Calculated properties

1. orthorhombic Pd$_{2}$NiTi$_{3}$Ge$_{2}$Si in #38: DFT (LDA) density of states within about 0.2 eV of the Fermi level 0.582 states/eV per atom
2. tetragonal Al$_{5}$PdY in #123, +0.5% [100] uniaxial strain: r2SCAN+D3(BJ)-ATM volume 18.1 Å³/atom